Simulation summary

| Compound | Space group | Case | Theory | Result |
|---|---|---|---|---|
| rhombohedral Mn₃CoSi₄ | R3, no. 146 | uniaxial strain ∥ [0001]: -3% | r²SCAN | density of states within about 0.2 eV of the Fermi energy 0.439 states/eV per atom; spin polarization near E_F -48.97 %; highest spin magnetic moment among all atomic sites 2.305 μB |
| Ge8SSe7 | Cm | +2.4% biaxial strain in the (001) plane, other dimensions held | rev-vdW-DF2 | strain energy 7.493 meV per atom; direction-averaged in-plane stress σ_ip (positive for tension) 2.057 GPa |
| tetragonal Y₄MnFe₃Si₄ | P4̄m2, no. 115 | using the La₄MnFe₃Si₄ cell parameters | GGA-PBEsol | density of states within about 0.4 eV of the Fermi energy 0.961 states/eV per atom; spin polarization near E_F -17.98 %; highest spin magnetic moment among all atomic sites 2.160 μB |
| trigonal Na₆S₅O | P3, no. 143 | - | WC | volume 21.7 Å³/atom |
| SnGeS2 | - | sheet | HSEsol | calculated band gap 2.03 eV |
| Al3Ta3N8 | Pm | - | GGA-PBEsol | density 6.576 g/cm³; average nearest-neighbor distance 1.899 Å; lattice parameter along the a axis 7.892 Å; b 3.304 Å; c-axis lattice parameter 7.991 Å; β angle of the conventional unit cell 116.9 ° |
| orthorhombic GeSc₂SeTe₃ | Imm2, no. 44 | at 1 gigapascals | HSE | calculated band gap 0.73 eV |
| hcp Hf | - | - | GGA-PBEsol | ρλ along the c-axis 11.24 10⁻¹⁶ Ω m² |